DFT results

Crystal; Symmetry; Case; Functional; Remark; Result
CaGaAl2; Pnma; -; DFT (r2SCAN); -; electronic density of states near the Fermi level (within about 0.4 eV) 0.300 states/eV per atom
La5Ga2; Ibam; -; hybrid DFT (HSE06); doubtful: it includes the strain energy of another functional's geometry; formation energy -0.38 eV per atom
SrHf3As4; P63/mmc; -; DFT-PBEsol; -; electronic density of states near the Fermi level (within about 0.4 eV) 0.351 states/eV per atom
scheelite-type ScVO4; -; (001) surface plane, t_film = 10.6 Å; DFT (LDA); -; CBM depth below vacuum 5.63 eV
CaGeO3 perovskite; Pnma; (001) surface, 7.9 Å film; rigid-ion Morse (force field); -; γ_surf 1.86 J m⁻²
YRuGa3; Pm-3m; In atom occupying a Ga lattice site (10-fold site), substitution level 1/18; AM05; doubtful: it includes the strain energy of another functional's geometry; substitution energy E_sub 0.71 eV
TaNb2CN2; P3m1; neutral Nb-on-Ta antisite (site 2 of 2), 48-atom cell; r²SCAN+SOC; -; electronic density of states near the Fermi level (within about 0.4 eV) 0.302 states/eV per atom
Au3GaSn; P21/m; (010) surface plane, t_film = 6.3 Å; DFT-PBEsol; doubtful; electronic density of states near the Fermi level (within about 0.2 eV) 0.368 states/eV per atom
YZn4Ga2; Cmmm; (110) surface plane, t_film = 11.6 Å; r²SCAN-L; doubtful: it includes the strain energy of another functional's geometry; γ_surf 1.08 J m⁻²
Pd2Ni6N; -; film with its surfaces parallel to the (111) planes, roughly 8 angstroms thick, using the ordered phase's crystallographic axes, outermost nickel atoms replaced by copper; HSEsol; -; maximum local spin moment 0.918 μB
CsNa2TaS4; I-42m; -; DFT-PBEsol; -; "arithmetic mean of the Voigt and Reuss shear moduli 8.32 GPa; aggregate Young's modulus Y (VRH) 22.19 GPa; C11 45.09 GPa; C12 18.84 GPa; C13 12.67 GPa"
β-Al2TiO5; -; Ru atom occupying a Ti lattice site, substitution level 1/6; hybrid DFT (HSE06); -; "theoretical widest band gap in the vicinity of the Fermi level 2.252 eV; theoretical electronic gap between occupied and empty levels 2.252 eV; total magnetization of the cell 2 μB; maximum local spin moment 1.287 μB"
Zn3Cd3SnGe5As12; P1; -; hybrid DFT (HSE06); doubtful: it includes the strain energy of another functional's geometry; alloy formation enthalpy from the P1 parent compounds ZnCdGe2As4 and ZnCdSn2As4 2.825 meV per atom
YNbSi; P4/nmm; Ta substituting for Nb, 1 in 8; DFT-PBEsol; -; substitution energy E_sub 0.10 eV
Nb2Se3; -; Sb substituting for Nb (site 1 of 2) in a sheet, 1 in 14; DFT (r2SCAN); -; average distance from the dopant site to its 6 nearest neighbors 2.889 Å
SnN2; Pa-3; -; hybrid DFT (HSE06); -; theoretical Eg 2.43 eV
Hf3ZrCN2; R3m; -; r²SCAN+rVV10; -; electronic density of states near the Fermi level (within about 0.4 eV) 0.455 states/eV per atom
Y6IrRhO14; C2; -; DFT-PBEsol; -; "average distance d_avg from Ir to the 6 nearest atoms 1.950 Å; average distance d_avg from Rh to the 6 nearest atoms 1.970 Å"
CaTcF6; Fm-3m; (001) surface plane, t_film = 8.3 Å; DFT-PBEsol; -; electron work function 5.48 eV
In3AlAs2Sb2; P3m1; (11-20) surface, 6.6 Å film; PET-MAD-S 1.6 (machine-learned potential); -; γ_surf 0.46 J m⁻²
La2Ni3Ga2; P21/m; neutral Ni-on-Ga antisite, 28-atom cell; r²SCAN+rVV10; -; electronic density of states near the Fermi level (within about 0.4 eV) 0.662 states/eV per atom
Sc8Ta; I4/mmm; -; PET-MAD-S 1.6 (machine-learned potential); -; lowest zone-centre optic mode frequency (negative when imaginary) 91.08 cm-1
Cu2CoBr4; I-42m; (101) surface plane, t_film = 4.9 Å; DFT-PBEsol; -; VBM depth below vacuum 5.40 eV
TaRuCoGa; F-43m; (110) surface plane, t_film = 6.4 Å; DFT (r2SCAN); -; theoretical Eg 0.00 eV
Si3CGe2; C2221; Sn atom occupying a C lattice site, substitution level 1/4; r²SCAN+rVV10; -; theoretical electronic gap between occupied and empty levels 0.000 eV
Pd5Sn; C2/m; (100) surface plane, t_film = 4.1 Å; PET-OMat-S (machine-learned potential); -; γ_surf 1.44 J m⁻²
CsCoF3; P63/mmc; (11-20) surface plane, t_film = 9.3 Å; DFT (r2SCAN); -; VBM depth below vacuum 4.15 eV
Pd2AgSn; Fm-3m; -; DFT (r2SCAN); -; formation energy -0.38 eV per atom
Au2CuSn3; C2/m; (100) surface plane, t_film = 19.5 Å; DFT (r2SCAN); -; γ_surf 0.84 J m⁻²
Sr2AgGa4Ge3; C222; As substituting for Ge (4-fold site), 1 in 9; DFT (r2SCAN); -; substitution energy E_sub -0.13 eV
LaYBi; P4/nmm; -; hybrid DFT (HSE06); -; theoretical Eg 0.00 eV
V4CrMn3; P4/mmm; (110) surface plane, t_film = 6.0 Å; DFT (r2SCAN); doubtful; "electronic density of states near the Fermi level (within about 0.2 eV) 0.758 states/eV per atom; near-EF spin polarization -2.92 %; maximum local spin moment 3.157 μB"